Calculated properties

crystal, symmetry, system, theory, remark, quadrupole coupling eQVzz/h of ¹¹⁵In [MHz], net spin on the atom (in its Voronoi cell) [electrons]
InGaZnO4, P2/m, "Zn on Ga's site next to Zn on Ga's site, Ga and Zn ordered in rows, charge +1, spin 3/2, about Cs symmetry, nucleus: In with 6 O at 2.15 to 2.23 Å, 6.59 Å from the atom with the most spin", r2SCAN on HSE06 geometries, -, 173, -0.001
bixbyite In2O3, Ia-3, "Si on In's site next to interstitial O, charge 0, spin 1/2, on the In site with 6 O at a mean 2.19 Å, about C1 symmetry, nucleus: In with 6 O at 2.07 to 2.28 Å, 2.07 Å from the atom with the most spin", r2SCAN on HSE06 geometries, this charge is never the stable one, 154, -0.005